Formula, Symmetry, System, Theory, Result, expt.
NdIr3B2, P6/mmm, "+2.4% uniaxial strain along [11-20], other dimensions held", MACE-MPA-0 (machine-learned potential), E_strained − E_unstrained 9.788 meV/atom; uniaxial tensile stress (negative in compression) 9.115 GPa, -
α-quartz GeO₂, "P3₂21, #154", -, HSE, calculated band gap 5.08 eV, "band gap = 6.6 eV (hexagonal, quartz type)"
half-Heusler ErNiSb, F-43m, -, GGA-PBEsol, magnetic moment per atom 0.95 Bohr magnetons per atom, -
CoNiCu, "C2, #5", -3% (010) biaxial strain, GGA-PBEsol, DOS near EF (about ±0.2 eV) 1.156 states/eV per atom; spin polarisation near the Fermi level -72.35 %; highest spin magnetic moment among all atomic sites 1.592 μ_B; average in-plane stress (tensile positive) -12.17 GPa, -
Al₂PAs, "R3m, #160", -, GGA-PBE, mh* (harmonic average over directions) 0.304 mₑ; arithmetic mean of the Voigt and Reuss shear moduli 43.27 GPa; Hill Young's modulus EH 108.8 GPa; C11 140.3 GPa; C12 46.06 GPa, -
La₂MnAlO₆, "P4/mmm, #123", under 2.5 GPa pressure, GGA-PBEsol, unit-cell edge length a 3.803 angstrom; unit-cell parameter c 7.548 angstrom; crystallographic density Dx 6.931 g/cm³; mean nearest-neighbour distance 2.042 angstrom; d_min(Al–first shell) 1.852 angstrom; longest Al bond length in the first coordination shell 1.902 angstrom, -
Al₂Ga₂NP₃, "R3m, #160", under 3 GPa pressure, GGA-PBEsol, unit-cell edge length a 3.662 angstrom; unit-cell parameter c 36.21 angstrom; crystallographic density Dx 3.557 g/cm³; mean nearest-neighbour distance 2.188 angstrom; d_min(Ga–first shell) 1.940 angstrom; longest Ga bond length in the first coordination shell 2.323 angstrom, -
HfTa₃Nb₂N₆, "P3m1, #156", -, r2SCAN+SOC, calculated band gap 0.00 eV, -